| Crystal | Symmetry | Functional | Remark | Result |
|---|---|---|---|---|
| 1T-TiS2 | P-3m1 | r2SCAN+rVV10 | may be too low, without LO-TO splitting | highest phonon frequency 404 cm-1 |
| Cs<sub>3</sub>OBr | P6<sub>3</sub>/mmc | r2SCAN+rVV10 | - | highest phonon frequency 339 cm-1; mean phonon frequency 96 cm-1; Debye temperature of the mean phonon frequency 184 K; widest phonon gap 46 cm-1; zero point energy 17.8 meV/atom; isochoric specific heat at 298 K 0.245 J/(g K) |
| Mg<sub>11</sub>Ba<sub>6</sub>F<sub>34</sub> | P-1 | r2SCAN meta-GGA | - | highest phonon frequency 585 cm-1; highest longitudinal phonon frequency at gamma 585 cm-1; mean phonon frequency 277 cm-1; Debye temperature of the mean phonon frequency 532 K; widest phonon gap 0 cm-1; zero point energy 51.6 meV/atom |
| I6PdRb2 | Fm-3m, No. 225 | r2SCAN+rVV10 | has imaginary modes; may be too low, without LO-TO splitting | highest phonon frequency 203 cm-1 |
| Ni<sub>5</sub>SnO<sub>10</sub>B<sub>2</sub> | Pnma | r2SCAN+U | - | highest phonon frequency 1351 cm-1; highest longitudinal phonon frequency at gamma 1350 cm-1; mean phonon frequency 450 cm-1; Debye temperature of the mean phonon frequency 864 K; widest phonon gap 226 cm-1; zero point energy 83.8 meV/atom |
| Ta3S4 | P63/m | r2SCAN meta-GGA | - | highest phonon frequency 393 cm-1; mean phonon frequency 233 cm-1; Debye temperature of the mean phonon frequency 447 K; widest phonon gap 88 cm-1; zero point energy 43.3 meV/atom; isochoric specific heat at 298 K 0.230 J/(g K) |
| AlNb<sub>4</sub>C<sub>3</sub> MAX phase | - | r2SCAN meta-GGA | - | highest phonon frequency 666 cm-1; mean phonon frequency 358 cm-1; Debye temperature of the mean phonon frequency 687 K; widest phonon gap 167 cm-1; zero point energy 66.6 meV/atom; isochoric specific heat at 298 K 0.351 J/(g K) |
| UNa<sub>4</sub>O<sub>5</sub> | I4/m | r2SCAN meta-GGA | - | highest phonon frequency 697 cm-1; highest longitudinal phonon frequency at gamma 688 cm-1; mean phonon frequency 288 cm-1; Debye temperature of the mean phonon frequency 553 K; widest phonon gap 0 cm-1; zero point energy 53.6 meV/atom |